Within r2SCAN, Ti4Zr4BiSb3 [Amm2] (remark: doubtful: the cell and its end members may not have kept one structure) is found to have an energy of mixing from TiZrBi and TiZrSb in the I4/mmm structure of 3.134 meV/atom.